RPBE on r2SCAN geometries predicts that vacancy-mediated migration of W in intermetallic Ru2Al3 in I4/mmm, no. 139 (Al-site substitutional–vacancy pair, vacancy also on the Al site) (remark: not checked against measurements) has a solute–vacancy binding energy (positive = attractive) of 0.21 eV. PBEsol on r2SCAN geometries predicts that Al migration by the vacancy mechanism in NbB2 in P6/mmm (on Nb's site, paired with a vacancy of Nb) (remark: not checked against measurements) has a solute–vacancy binding energy (positive = attractive) of 0.05 eV. r²SCAN predicts that vacancy-mediated migration of Ag in ZrC (zirconium monocarbide) in Fm-3m, no. 225 (Zr-site substitutional–vacancy pair, vacancy also on the Zr site) (remark: not checked against measurements; a lower resting form isn't counted) has a solute–vacancy binding energy (positive = attractive) of 3.01 eV.